PBE0-D3(BJ) gives the gas-phase reaction YCp3(AsH3) → YCp3 + AsH3 an Y-As bond length to the leaving ligand in the reactant of 2.972 Å, a Wiberg-Mayer bond order to the leaving group (total) of 0.41, a relaxed stretching force constant of the bond being broken of 43 N/m, a total Bader charge of the departing ligand in the reactant complex of 0.03 e and a non-ZPE-corrected dissociation energy to fragments in their unrelaxed geometries of 60 kJ mol⁻¹.

PBE0-D3(BJ) gives the gas-phase reaction YCl3(AsH3) → YCl3 + AsH3 an Y-As bond length to the leaving ligand in the reactant of 2.989 Å, a Wiberg-Mayer bond order to the leaving group (total) of 0.45, a relaxed stretching force constant of the bond being broken of 48 N/m, a total Bader charge of the departing ligand in the reactant complex of 0.10 e and a non-ZPE-corrected dissociation energy to fragments in their unrelaxed geometries of 86 kJ mol⁻¹.